amorphous TiSi2O6 network, one HCl molecule, at one cell's bottleneck, in a ring of 1 Ti, 7 Si and 8 O atoms, centred 1.75 Å from the nearest atom of the undisturbed glass, closest contact H to O 1.73 Å | transition-state theory on r²SCAN+rVV10 (remark: not checked against measurements; a learned potential made the glass; may hold only below about 10^5 Pa; for the intact gas, which may also react with the glass; uncertain by an order of magnitude or more; a real film may be far more permeable) | log_10 of the 25 °C dilute-gas permeability through that cell, expressed in mol s⁻¹ m⁻¹ Pa⁻¹ -37.5